| Compound | Case | Theory | Remark | Result |
|---|---|---|---|---|
| amorphous In-Ga-Zn oxide (In:Ga:Zn = 5:1:6) | H atom (of a hydroxyl; nearest O at 0.998 and 1.73 Å; its O has Zn at 2.10 Å (which has 4 O), In at 2.28 Å (5 O), In at 2.36 Å (6 O)) at interstitial H (charge +1; as a hydroxyl; nearest metals Zn at 2.5 Å, In at 2.6 Å, In at 2.7 Å, In at 3.1 Å and Ga at 3.2 Å) | DFT-r2SCAN | such values missed their lab check, which had only other elements; a learned potential made the glass | quadrupole coupling C_Q of ²H 0.201 MHz; field-gradient asymmetry η 0.05 |
| lutetium-doped Al0.67Sc0.33N, rocksalt phase, doping level 4.17% of cation sites | 0 GPa, Al30Sc16Lu2N48 quasirandom supercell, single configuration | r2SCAN+rVV10 | - | effective coordination number of N 5.8; mean bond length of N 2.110 Å |